Simulation summary

| crystal | space group | method | calculated band gap [eV] |
|---|---|---|---|
| MgCdSe2 | P4/mmm | AM05 | 0.00 |